Simulation summary

At the PBEsol level, Sc3RhIn2 (P4/mmm) shows a calculated density of 6.521 g/cm^3, an average nearest-neighbour interatomic distance of 2.914 Å, a unit cell dimension a of 3.235 Å, a c of 11.38 Å and an average nearest-neighbor distance at the 8-coordinate Rh site of 2.769 Å.
At the r2SCAN level, rhombohedral Na3HgF6 (R3, no. 146) (at 12 gigapascals) (remark: without LO-TO splitting) shows an ω_max(Γ) of 475 cm-1.
According to r2SCAN, orthorhombic AlB2N3 (Cmc21, no. 36) (under biaxial strain of +2% in the (001) plane) has a unit cell dimension a of 2.778 Å, a unit-cell edge length b of 14.90 Å, a c of 4.314 Å, a calculated density of 3.371 g/cm^3, an average nearest-neighbour interatomic distance of 1.624 Å and a minimum distance from B to its nearest neighbors of 1.573 Å.
According to rVV10, orthorhombic CuPbSeTe (Pmc21, no. 26) (in the SnPbSeTe lattice) has an average nearest-neighbour interatomic distance of 2.581 Å and an average nearest-neighbor distance at the 5-coordinate Cu site of 2.980 Å.